Calculated properties

Hf0.5Zr0.5O2 (polar orthorhombic, No. 29) doped with La and Mo on 12.5% and 6.25% of the cation sites respectively, cell and ions relaxed to zero stress, single Hf13Zr13La4Mo2O64 SQS cell; r²SCAN+rVV10; average QTAIM atomic charge of La 2.15 e; average QTAIM atomic charge of Hf 2.73 e; average QTAIM atomic charge of Zr 2.68 e; average QTAIM atomic charge of Mo 2.83 e; average QTAIM atomic charge of O -1.32 e
monoclinic (P21/c) HfO2 with La on 6.25% of the cation sites and H on 3.12% of the anion sites, stress-free, one quasi-random Hf30La2O62H2 cell; r²SCAN+rVV10; average QTAIM atomic charge of La 2.12 e; average QTAIM atomic charge of Hf 2.71 e; average QTAIM atomic charge of O -1.36 e; average QTAIM atomic charge of H -0.63 e
La,Sc-codoped polar orthorhombic (Pca2_1) ZrO2 with La on 6.25% and Sc on 6.25% of the cation sites and compensating vacancies on 3.12% of the O sites, cell and ions relaxed to zero stress, single Zr28La2Sc2O62 SQS cell; r²SCAN+rVV10 (remark: a more distorted form of the stress-free polar phase is lower); average QTAIM atomic charge of La 2.14 e; average QTAIM atomic charge of Zr 2.68 e; average QTAIM atomic charge of Sc 2.12 e; average QTAIM atomic charge of O -1.35 e